First-principles data

Calculations on HfSnC₂ [P4̄m2] with r²SCAN yield an electron effective mass m* of 0.31 m_e.

With r²SCAN, we obtain for BeH₂ (beryllium hydride) [P3₁21] an electron effective mass m* of 0.60 m_e.

With PBEsol, we obtain for Ga₂AlPSb₂ [I4̄m2] an electron effective mass m* of 0.18 m_e.

Calculations on Ga₂AlN₃ [I4̄m2] with PBEsol+D3 yield an electron effective mass m* of 0.21 m_e.